Simulation summary

r2SCAN+rVV10 gives the (100) surface of HgZnSe2 (space group I-42d, tetragonal) a surface energy σ of 0.47 J/m².
r²SCAN gives the (10-10) surface of hexagonal zirconium monophosphide (space group P6_3/mmc, hexagonal) a surface energy σ of 1.37 J/m².
r²SCAN gives the (001) surface of magnesium pyroarsenate (space group P2_1/c, monoclinic) (remark: perhaps lowered by a distortion) a surface energy σ of 0.91 J/m².
r²SCAN predicts that the (100) surface of ZrTiZn4 (space group F-43m, cubic) has a surface energy σ of 1.80 J/m².
r2SCAN+U+rVV10 gives the (021) surface of CuReO4 (space group Cmcm) a surface energy σ of 0.40 J/m².
r2SCAN+rVV10 predicts that the (010) surface of Rb2HgI2Cl2 (space group P2_1/m, monoclinic) has a surface energy σ of 0.20 J/m².
r²SCAN gives the (011) surface of MgInAs (space group P21/m) a surface energy σ of 0.39 J/m².
r²SCAN gives the (10-14) surface of rhombohedral samarium aluminate a surface energy σ of 1.55 J/m².
r²SCAN gives the (110) surface of Ca3Fe2Te2O12 (space group I4_1/acd, tetragonal) (remark: may be polar) a surface energy σ of 1.21 J/m².
r²SCAN predicts that the (0001) surface of Sc2ZrWRu4 (space group R-3m, rhombohedral) has a surface energy σ of 2.47 J/m².
r²SCAN gives the (011) surface of LiAgGa2O4 (space group Pc, monoclinic) (remark: may be polar) a surface energy σ of 1.11 J/m².
GGA-PBEsol predicts that the (110) surface of ScNi4Si (space group Cmmm) (no spin) has a surface energy σ of 2.16 J/m².
r²SCAN gives the (10-10) surface of Ba3NTe (space group P6_3/mmc, hexagonal) a surface energy σ of 0.12 J/m².
r²SCAN gives the (100) surface of Mg2NiF6 (space group P4_2/mnm, tetragonal) a surface energy σ of 0.87 J/m².
r2SCAN+rVV10 gives the (0001) surface of Ra2P2S6 (space group P-3m1) a surface energy σ of 0.21 J/m².
r²SCAN gives the (10-11) surface of La6PdGa2 (space group P-62m) a surface energy σ of 0.91 J/m².
r²SCAN predicts that the (0001) surface of Mg45Cd3N32 (space group R3, rhombohedral) has a surface energy σ of 1.18 J/m².
r²SCAN gives the (10-1) surface of KAgGaAlO4 (space group Pc) a surface energy σ of 1.03 J/m².
r2SCAN+rVV10 predicts that the (10-14) surface of CoSc2SbI2 (space group P3m1, trigonal) (without spin polarization) (remark: may be polar) has a surface energy σ of 0.64 J/m².
r2SCAN+rVV10 gives the (110) surface of LaInSe (space group P4/nmm) a surface energy σ of 0.76 J/m².
r²SCAN gives the (101) surface of AgInZrSe2S2 (space group Imma, orthorhombic) a surface energy σ of 0.45 J/m².
r2SCAN+U gives the (11-1) surface of La3CuO6 (space group P2/m, monoclinic) (remark: may be polar) a surface energy σ of 1.04 J/m².
GGA-PBEsol gives the (411) surface of Nb4Ge3 (space group I-43d, cubic) a surface energy σ of 2.03 J/m².
r2SCAN+rVV10 predicts that the (100) surface of MgTaN2 (space group I4_1/amd, tetragonal) has a surface energy σ of 1.74 J/m².
r²SCAN gives the (102) surface of SrAgGa6 (space group P4/mmm, tetragonal) a surface energy σ of 0.84 J/m².
r²SCAN predicts that the (100) surface of Bi3GeVMoO12 (space group P2) has a surface energy σ of 0.59 J/m².
r2SCAN+D4 gives the (0001) surface of bismuth telluride (space group P-31c, trigonal) a surface energy σ of 0.09 J/m².
r²SCAN predicts that the (10-11) surface of Ti6Cu8O3 (space group P-3, trigonal) has a surface energy σ of 1.65 J/m².
r²SCAN gives the (160) surface of ZnBeSe2 (space group Pmn2_1, orthorhombic) a surface energy σ of 0.40 J/m².
r2SCAN+rVV10 predicts that the (001) surface of Cs3RbPtTe (space group Pmn2_1, orthorhombic) (remark: may be polar) has a surface energy σ of 0.42 J/m².
r²SCAN gives the (101) surface of Ba3Lu2O6 (space group I4/mmm, tetragonal) a surface energy σ of 0.75 J/m².
r²SCAN predicts that the (30-31) surface of ThNi2Ir3 (space group P6/mmm, hexagonal) (without spin polarization) has a surface energy σ of 2.36 J/m².